First-principles data

TlHfS$_2$F [P2$_1$/m] by DFT-PBEsol => volume per atom 23.0 Å³/atom
Li2TlAsSe2S2 [Fmm2, No. 42] by DFT-r2SCAN => average electron effective mass 1.59 mₑ
Pd$_7$GaAs$_2$ [I4/mmm], Pb dopant on a Ga site (PbGa), 1 in 5 by r²SCAN+rVV10 => energy of substitution 0.84 eV
HfTa4Nb5 [P4/mmm], (101) surface, 12.9 Å film by DFT-PBEsol => N(E) within ~0.2 eV of E$_F$ 1.204 states/eV per atom
Sn$_4$GeSi$_9$ [Cm], neutral O interstitial (O$_\text{i}$), 42-atom cell by DFT-r2SCAN (remark: doubtful: a reported test of magnetic order or of stability may not show what is said of it) => N(E) within ~0.4 eV of E$_F$ 0.112 states/eV per atom
Zn$_{25}$Cd$_2$ [P1], middle pair by DFT-r2SCAN => N(E) within ~0.4 eV of E$_F$ 0.201 states/eV per atom
MgZnIn, film, in (11$\bar{2}$0) orientation,, about 9 Å thick, with Al for the outermost In by HSE12+SOC => calculated VBM–CBM gap 0.00 eV
Ba3As2O2Se6 [P-3m1] by MS1 (remark: doubtful) => hole eff. mass (directional harmonic avg.) 0.768 mₑ
Ba$_3$Cu$_2$O$_6$ [I4/mmm], (101) facet, 3.8 Å film by DFT-PBEsol => work function φ 4.20 eV
Sc$_4$IrCu$_2$Al [R$\bar{3}$m] by DFT-r2SCAN => unit cell dimension a 4.619 Å, lattice parameter c 22.80 Å
RuRh$_2$Ga$_3$ [P$\bar{3}$m1], (10$\bar{1}$0) facet, 11.0 Å film by HSEsol => N(E) within ~0.2 eV of E$_F$ 0.325 states/eV per atom
TiRh$_6$Al$_5$ [Cmmm] by r²SCAN+rVV10 => N(E) within ~0.4 eV of E$_F$ 0.464 states/eV per atom
Sc2Bi2Sb2Te9, neutral Sb-on-Sc antisite (site 1 of 2) in a sheet, 30-atom cell, from the pure elements by DFT-r2SCAN => E$_f$ 3.33 eV
Y2GaSi2, (100) film, about 8 Å thick (on the ordered crystal's own axes), with Lu for the outermost Y by DFT-HSE06 => work function φ 3.91 eV
Mg2Rh [P-62m] by DFT-r2SCAN => calculated VBM–CBM gap 0.00 eV
Ga$_2$PBi [I$\bar{4}$2d], (110) facet, 8.3 Å film by DFT-r2SCAN => calculated E$_g$ (direct) 1.273 eV
Ta$_5$MoN$_6$ [P31m], C dopant on a N site (CN) (next to 5 Ta), 1 in 18 by PET-OMat-S (machine-learned potential) => energy of substitution 1.61 eV
Li$_2$PbI$_4$ [P$\bar{1}$] by DFT-HSE06 => calculated VBM–CBM gap 3.05 eV
CdCl2-type cobalt dichloride, two-dimensional structure, 1 layer by PBEsol+DMFT => largest screened d-shell local moment in the paramagnetic phase 2.876 μ_B, largest instantaneous d-electron local moment 2.898 μ_B
K$_2$NaSbO$_4$ [I$\bar{4}$], neutral K vacancy (VK) (site 2 of 2), 32-atom cell by DFT-r2SCAN => total spin moment m$_s$ of the cell 1 μ_B, max. atomic spin moment m$_s$ 0.079 μ_B
LaCO [C2/m], Gd dopant on a La site (GdLa), 1 in 8 by DFT-HSE06 => calculated widest band gap in the vicinity of the Fermi level 4.438 eV, calculated gap between the highest occupied and lowest unoccupied levels 4.438 eV, total spin moment m$_s$ of the cell 7 μ_B, max. atomic spin moment m$_s$ 6.941 μ_B
rock-salt InAs [Fm-3m] by DFT-r2SCAN => N(E) within ~0.2 eV of E$_F$ 0.543 states/eV per atom, ⟨v$_F$⟩ 7.956 10⁵ m/s
FeRhPdZn [F$\bar{4}$3m], neutral Zn vacancy (VZn), 32-atom cell by DFT-PBEsol => N(E) within ~0.4 eV of E$_F$ 0.705 states/eV per atom, degree of spin polarisation around E$_F$ -69.54 %, total spin moment m$_s$ of the cell 32.8 μ_B, max. atomic spin moment m$_s$ 3.250 μ_B
SrPdZnSn2 [P4/nmm] by MACE-MPA-0 (machine-learned potential) => B$_0$ 54 GPa